First-principles data

With PBEsol on r²SCAN geometries, we obtain for slip by 1/2[110] on (001) in Al3Sc [Pm-3m] (between atomic planes 2.04 Å apart) (remark: not checked against measurements) an unstable stacking fault energy γ_usf with relaxation only normal to the slip plane of 1081 mJ/m² and a γ-surface energy at the full slip vector, atoms relaxed only perpendicular to the slip plane of 335 mJ/m².
Calculations on an Al atom (bonded to 4 O at 1.85 to 1.92 Å; 2.0 Å from the defect's centre; 4.6 Å into the amorphous Al2O3 from the interface) at an O vacancy (charge 0; 4.5 Å into the amorphous Al2O3 from the interface) in a stack of Al2O3/In0.5Ga0.5As(001) stack (cation-terminated substrate) with hybrid DFT (HSE06) (remark: one small model of the interface; the alloy is an ordered stand-in) yield an IAO atomic charge of aluminum in the electronic ground state of 1.15 e.
Calculations on the (O_N + Ga_Al) complex in 2H-AlN (charge -1, atom: Al with 1 O at 1.76 Å and 3 N at 1.87 to 1.89 Å, 1.8 Å from the defect) with r²SCAN ΔSCF (remark: such values missed their lab check, which had only other elements) yield an Al 2p core-level binding energy shift from the defect-free crystal of -0.27 eV, an Al 2p BE shift due to initial-state effects, relative to the perfect lattice of -0.33 eV and a final-state term of the Al 2p CLS (referenced to the defect-free bulk) of 0.06 eV.
Calculations on the CH2CH* → CH2C* + H* step on the Al-terminated γ-TiAl(110) slab with r²SCAN+rVV10//rev-vdW-DF2 (remark: the same calculation in rev-vdW-DF2 missed its lab check; the slab's lower magnetic state isn't used) yield a forward barrier Ea,fwd, referenced to the adsorbed reactant of 0.32 eV.
Calculations on the gas-phase dissociation SbH2(SMe) → SbH(SMe) + H with ωB97M-V//ωB97X-D3(BJ) (remark: not checked against measurements) yield a bond strength (BDE, 0 K) of 2.65 eV.
Calculations on an N dangling bond (backed by two Si) near the interface of Si3N4 on the polar faces of Al0.25Ga0.75N (1.8 Å into the amorphous Si3N4 from interface 2, the N face, (000-1), of Al0.25Ga0.75N against Si3N4, total charge 0, reaction: among the atoms of N• + H2, a step that breaks N-H and N-H and forms N-Si, N-H and Si-H) with hybrid DFT (HSE06) (remark: one path at one site in one model; the dangling bond's spin starts on another atom; not checked against measurements) yield an IS energy referenced to the separated reactants, neutral dangling bond and gas-phase H2 of -2.20 eV and a reaction energy from isolated reactants to isolated products of -0.22 eV.
With DFT (r2SCAN), we obtain for the Ni_i defect in Cu2O [Pn-3m, cubic] a Bader charge on Ni for defect charge state q = +1 of 0.34 e and a Bader charge on Ni for defect charge state q = 0 of 0.40 e.
Calculations on rutile-phase TiO2 containing 2 Sb in place of Ti and 2 N in place of O per 8 formula units (single-domain Cm phase, lowest-energy configuration sampled, clamped at its stress-free lattice, 0 K, parent rutile axes ordered a ≤ b) with DFT-PBEsol (remark: the same calculation in r2SCAN+rVV10 missed its lab check; functionals disagree on whether it's polar; the cell is polar, so this may be a frozen ferroelectric's response; undoped rutile TiO2 comes out much too soft) yield a smallest eigenvalue of the static dielectric tensor of 62.7, an intermediate principal static dielectric constant of 155 and a largest principal static dielectric constant of 249.
With rev-vdW-DF2 on r²SCAN+rVV10 geometries, we obtain for one He atom in amorphous-phase Si3N4 (energetically preferred site in one glass model, centered 2.7 Å from the nearest atom of the unperturbed network, closest approach He–N at 2.72 Å) (remark: not checked against measurements; a learned potential made the glass) an energy of solution from the gas phase (negative if energetically favourable) of 0.10 eV.
Calculations on La on Hf's site in monoclinic HfO2 [P21/c] (charge -1, no free-carrier scattering, 1e20 defects/cm³) with HSE06 (partly with r²SCAN force constants) + T-matrix and Boltzmann transport (remark: the same calculation in r2SCAN missed its lab check on dopants that give free carriers; the host's anharmonic force constants fit less well than usual) yield an average phonon-defect scattering rate at 1.5 THz due to the mass difference only of 0.059 ns⁻¹, an average phonon-defect scattering rate at 2 THz due to the mass difference only of 0.21 ns⁻¹, an average phonon-defect scattering rate at 3 THz due to the mass difference only of 1.8 ns⁻¹, an average phonon-defect scattering rate at 4 THz due to the mass difference only of 7.2 ns⁻¹, an average phonon-defect scattering rate at 6 THz due to the mass difference only of 11 ns⁻¹ and an average phonon-defect scattering rate at 8 THz due to the mass difference only of 11 ns⁻¹.
Calculations on the reaction Rh(acac)* → Rh* + acac* on Si-terminated MnP-type RhSi(011) (axes b < a < c) (acac: acetylacetonate) with harmonic transition-state theory on rev-vdW-DF2 (remark: this method missed its lab check on barriers; the saddle is mainly another motion than the bond's breaking) yield a log10 k_fwd (s⁻¹) at 200 °C of 1.1, a log10 k_fwd (s⁻¹) at 300 °C of 3.3, a log10 k_fwd (s⁻¹) at 400 °C of 4.8 and a common logarithm of the rate constant of the back reaction in s⁻¹ per site, at 300 °C and unit coverages of 11.0.
Calculations on a regular Al-O bond near the interface of amorphous Al2O3 on β-Ga2O3(-201) (1.7 Å into the amorphous Al2O3 from interface 1, total charge 0, reaction: among the atoms of Al-O + H2, a step that breaks Al-O and forms Al-H) with r²SCAN+rVV10 (remark: one path at one site in one model; a more direct path may be much lower; an end point may not be fully relaxed; not checked against measurements) yield an apparent reaction barrier measured from the isolated neutral site and gaseous H2 of 2.46 eV.